crystal; symmetry; case; theory; formation enthalpy [eV]
orthorhombic TiZrN; No. 65; neutral V_Ti, 24-atom cell, μi = μi(pure element); PET-MAD-S 1.6 (machine-learned potential); 3.08